DFT results

Q: What does rev-vdW-DF2//r2SCAN+rVV10 give for the removal of one surface atom as CF2(g) on diamond(111), with one H on each top C atom, after replacing 13.7 H per nm² by F (periodic surface cell, 0.88 nm² in area) (remark: not checked against measurements; an upper bound)?
A: The energy required for removal at the least strongly held site found, any ligands being taken from the surface is 7.89 eV.

Task: estimate the RPBE//r2SCAN+rVV10 result for the removal of one surface atom as AsCl3(g) on In0.5Ga0.5As (110) surface, bare before adsorption, with 8.2 × 10¹⁴ Cl atoms/cm² adsorbed (periodic surface cell, 1.46 nm² in area) (remark: not checked against measurements; a rebuilt layer, which a real surface needn't reach; an upper bound; the alloy is an ordered stand-in).
Answer: energy required for removal at the least strongly held site found, any ligands being taken from the surface 1.07 eV

Q: What does r2SCAN+rVV10 give for the removal of one surface atom as ZrF4(g) on hydroxylated monoclinic ZrO2(001), with 7.5 bridging OH per nm², after adsorbing 5.6 HF per nm² (1.07 nm² cell) (remark: not checked against measurements; a lower structure may exist; a rebuilt layer, which a real surface needn't reach; an upper bound)?
A: The energy required for removal at the least strongly held site found, any ligands being taken from the surface is 6.98 eV.

Q: What does HSE06//r2SCAN+rVV10 give for the removal of one surface atom as H2O(g) on tetragonal SrTiO3(001) with SrO termination, initially bare, after uptake of 5.0 HCl/nm² (periodic surface cell, 1.21 nm² in area) (remark: not checked against measurements; a rebuilt layer, which a real surface needn't reach; an upper bound)?
A: The energy required for removal at the least strongly held site found, any ligands being taken from the surface is 1.55 eV.

Task: estimate the HSE06//r2SCAN+rVV10 result for the removal of one surface atom as SiO(g) on clean Si0.5Ge0.5(100)-p(2×2) with asymmetric dimers after uptake of 6.5 O/nm² (periodic surface cell, 1.23 nm² in area) (remark: not checked against measurements; a rebuilt layer, which a real surface needn't reach; an upper bound; one random arrangement of the alloy).
Answer: energy required for removal at the least strongly held site found, any ligands being taken from the surface 3.20 eV

Task: estimate the RPBE//r2SCAN+rVV10 result for the removal of one surface atom as NH3(g) on (10-10) surface of GaN, capped with one NH2 per top-layer Ga and one H per top-layer N, after uptake of 4.1 HCl per nm² (periodic surface cell, 0.99 nm² in area) (remark: not checked against measurements; an upper bound).
Answer: energy required for removal at the least strongly held site found, any ligands being taken from the surface 0.27 eV

Task: estimate the HSE06//r2SCAN+rVV10 result for the removal of one surface atom as SiF4(g) on α-cristobalite SiO2(101) (initially 4.9 F/nm²) after 1.8 (O → 2 F) exchanges per nm² (periodic surface cell, 1.63 nm² in area) (remark: not checked against measurements; an upper bound).
Answer: energy required for removal at the least strongly held site found, any ligands being taken from the surface 1.78 eV

Task: estimate the r2SCAN+rVV10 result for the removal of one surface atom as MgBr2(g) on clean (100) surface of MgO following HBr adsorption to a coverage of 8.5 molecules/nm² (periodic surface cell, 1.41 nm² in area) (remark: not checked against measurements; a rebuilt layer, which a real surface needn't reach; an upper bound).
Answer: energy required for removal at the least strongly held site found, any ligands being taken from the surface 3.23 eV

Task: estimate the RPBE//r2SCAN+rVV10 result for the removal of one surface atom as Mo(g) on initially bare Mo(211), after adsorbing 16.5 N per nm² (0.97 nm² cell) (remark: not checked against measurements; a rebuilt layer, which a real surface needn't reach; an upper bound; its electronic state is in doubt; r2SCAN+rVV10's magnetism here may be an artefact).
Answer: energy required for removal at the least strongly held site found, any ligands being taken from the surface 6.17 eV

Q: What does RPBE//r2SCAN+rVV10 give for the removal of one surface atom as Ir(g) on O-adsorbed Ir(111) (θ = 3.9 O/nm², initially adsorbate-free surface) (periodic surface cell, 0.76 nm² in area) (remark: not checked against measurements; an upper bound)?
A: The energy required for removal at the least strongly held site found, any ligands being taken from the surface is 7.45 eV.

Task: estimate the RPBE//r2SCAN+rVV10 result for the removal of one surface atom as HfBr4(g) on initially bare monoclinic HfO2(-111), after adsorbing 5.3 HBr per nm² (1.31 nm² cell) (remark: not checked against measurements; a rebuilt layer, which a real surface needn't reach; an upper bound).
Answer: energy required for removal at the least strongly held site found, any ligands being taken from the surface 2.09 eV

Task: estimate the RPBE//r2SCAN+rVV10 result for the removal of one surface atom as GeCl4(g) on originally adsorbate-free Ge(100) with buckled dimer rows in p(2×2) order, with 9.4 Cl nm⁻² added by adsorption (periodic surface cell, 1.28 nm² in area) (remark: not checked against measurements; a rebuilt layer, which a real surface needn't reach; an upper bound).
Answer: energy required for removal at the least strongly held site found, any ligands being taken from the surface -0.49 eV

Q: What does rev-vdW-DF2//r2SCAN+rVV10 give for the removal of one surface atom as NbH(g) on NbN (100) surface, bare before adsorption, with 5.2 × 10¹⁴ H atoms/cm² adsorbed (periodic surface cell, 0.78 nm² in area) (remark: not checked against measurements; a rebuilt layer, which a real surface needn't reach; an upper bound)?
A: The energy required for removal at the least strongly held site found, any ligands being taken from the surface is 8.46 eV.

Task: estimate the r2SCAN+rVV10 result for the removal of one surface atom as HfF4(g) on initially bare HfN(100), after adsorbing 19.6 F per nm² (0.81 nm² cell) (remark: not checked against measurements; a rebuilt layer, which a real surface needn't reach; an upper bound; the slab may be too thin).
Answer: energy required for removal at the least strongly held site found, any ligands being taken from the surface 4.32 eV

Q: What does rev-vdW-DF2//r2SCAN+rVV10 give for the removal of one surface atom as SiF2(g) on Si(111)(2×2) + 3.9 F/nm², adsorbed on the bare adatom–rest-atom surface (periodic surface cell, 1.53 nm² in area) (remark: not checked against measurements; an upper bound)?
A: The energy required for removal at the least strongly held site found, any ligands being taken from the surface is 3.48 eV.

Q: What does RPBE//r2SCAN+rVV10 give for the removal of one surface atom as AuF3(g) on initially bare Au(111), after adsorbing 4.6 F per nm² (0.87 nm² cell) (remark: not checked against measurements; an upper bound)?
A: The energy required for removal at the least strongly held site found, any ligands being taken from the surface is 1.75 eV.